Simulation summary

Ba3As5PN8O6 (P1) | SCAN (remark: doubtful: it includes the strain energy of another functional's geometry) | alloy formation enthalpy from the P-3 parent compounds Ba3P6N8O6 and Ba3As6N8O6 0.698 meV per atom